Calculated properties

Q: What does HSE06 hybrid DFT give for C<sub>10</sub>H<sub>12</sub>N<sub>6</sub>O in C2/c?
A: The theoretical smallest valence-to-conduction band separation at the same k-point is 2.58 eV and the bandgap calculated with spin–orbit coupling (SOC) is 2.58 eV.

Task: estimate the r2SCAN meta-GGA result for Y<sub>2</sub>Ir<sub>5</sub>P<sub>2</sub> in P4/mmm.
Answer: reflectivity (450 nm) 55 %, reflectivity (550 nm) 56 %, reflectivity (633 nm) 57 % and reflectivity (650 nm) 57 %

Q: What does r2SCAN meta-GGA give for Zr3Ir2PdZn2Al in Amm2?
A: The N(E<sub>F</sub>) with SOC is 0.65 per eV per atom.

Task: estimate the r2SCAN meta-GGA result for VMnFeIr in F-43m.
Answer: V 3d partial density of states at the Fermi level per eV per V atom 0.46, Mn 3d partial density of states at the Fermi level per eV per Mn atom 0.18, Fe 3d partial density of states at the Fermi level per eV per Fe atom 0.40 and Ir 5d partial density of states at the Fermi level per eV per Ir atom 0.18

Q: What does r2SCAN meta-GGA give for Ni<sub>6</sub>GaGe in Fm-3m?
A: The imaginary part of the interband dielectric function at 0.5 eV is 34, the imaginary part of the interband dielectric function at 0.75 eV is 63, the imaginary part of the interband dielectric function at 1 eV is 78, the imaginary part of the interband dielectric function at 1.25 eV is 67, the imaginary part of the interband dielectric function at 1.5 eV is 49 and the imaginary part of the interband dielectric function at 2 eV is 27.

Task: estimate the HSE06 hybrid DFT result for CaTiMo(PO<sub>4</sub>)<sub>3</sub> in R3c.
Answer: theoretical smallest valence-to-conduction band separation at the same k-point 1.47 eV

Task: estimate the r2SCAN meta-GGA result for SrAu2ZnAl in I-4m2.
Answer: ε′(633 nm) -12 and dielectric loss factor ε″ at 633 nm wavelength 18

Task: estimate the r²SCAN+U+rVV10 result for CsTiCl3 in C2/m.
Answer: mean Bader effective charge Q<sub>B</sub> of Cs 0.88 e, mean Bader effective charge Q<sub>B</sub> of Ti 1.51 e and mean Bader effective charge Q<sub>B</sub> of Cl -0.80 e